r2SCAN+rVV10 with HSE06 band edges predicts that V_Se in stannite CdAg2GeSe4 (I-42m) has a (2+/0) transition level above the valence band of 0.21 eV, a (2+/0) transition level below the conduction band of 0.67 eV, a (0/−) acceptor level above the valence band of 0.74 eV and a (0/−) acceptor level below the conduction band of 0.14 eV.
r2SCAN with HSE06 band edges gives F_O in K3SeO4F (I4/mcm) (at the chemical potential limit most favorable to the defect) a formation energy (charge +1, Fermi level at VBM) of -1.18 eV, a formation energy (charge 0, Fermi level at VBM) of 1.44 eV and a formation energy (charge -1, Fermi level at VBM) of 4.59 eV.
HSE06 predicts that the (10-1) facet of MoLa2CaO6 (P21/c) (outermost layer O, subsurface O and O, from the bulk band edges) has an E_vac − E_CBM of 1.92 eV.
HSE06 predicts that Ni on Zn's site in LaZnPO (P4/nmm) has a (0/−) acceptor level above the valence band of 0.63 eV and a (0/−) acceptor level below the conduction band of 0.80 eV.
PBE0 gives Mg_Sc–V_Sc in cubic scandium sesquioxide (remark: Mg_Sc–v_Sc(+2) can rearrange into a lower defect; the host may rearrange around Mg_Sc–v_Sc(+2); Mg_Sc–v_Sc(+1) can rearrange into a lower defect; the host may rearrange around Mg_Sc–v_Sc(+1)) a (2+/+) double donor level above the valence band of 0.75 eV.
DD-RSH-CAM predicts that Mo_As in titanium pyroarsenate (C2/c) has a (+/0) donor level above the valence band of 4.52 eV and a (+/0) donor level below the conduction band of 1.92 eV.
r2SCAN+rVV10 with HSE06 band edges predicts that H_i in ordered Mg0.5Cd0.5Te (I-42d) (at the chemical potential limit most favorable to the defect) has a formation energy (charge +1, Fermi level at VBM) of 0.95 eV and a formation energy (charge -1, Fermi level at VBM) of 3.34 eV.
HSE06 predicts that the (01-1) facet of Ca2BaGe3O9 (P-1) (outermost layer 2 O, subsurface CaO, from the bulk band edges) has an ionisation energy of 7.76 eV.
HSE06 predicts that the (100) facet of SnTlPS4 (Pna21) (outermost layer 2 S, subsurface P, from the bulk band edges) has an E_vac − E_CBM of 3.62 eV.
r2SCAN+rVV10 predicts that VMn3Te8 (R-3m) has a μ0M of 0.39 T and a spin polarization at the Fermi level of 57 %.
r2SCAN gives the (110) facet of Al6Ru (Cmcm) (outermost layer Al, subsurface 2 Al) a surface energy γ of 1.40 J/m2.
HSE06 predicts that the (10-1) surface of PbSe2 (C2/m) (ending in Se over Se and Pb, from the bulk band edges) has an E_vac − E_CBM of 4.53 eV.
r2SCAN gives the (104) facet of CuBa2F6 (I4/mmm) (outermost layer 1.5 F (out of CuF6), subsurface Ba, CuF4.5 (out of CuF6) and Ba, from the bulk band edges) an E_vac − E_CBM of 4.69 eV.
r2SCAN predicts that the (100) facet of SnAu2Mg3 (P4/mmm) (outermost layer Sn (out of Au2Sn), subsurface 3 Mg) has an electron work function of 3.81 eV.
PBE0 predicts that Mg_Hf–Ta_Hf in hafnium(IV) oxide (Pca21) (remark: the host may rearrange around Mg_Hf–Ta_Hf(+1)) has a (+/−) transition level above the valence band of 1.60 eV.
HSE06 gives diffusion of interstitial F in tetragonal strontium titanium trioxide (q=-1) (remark: this method missed its lab check) a migration barrier in the (1 1 0) plane of 0.90 eV.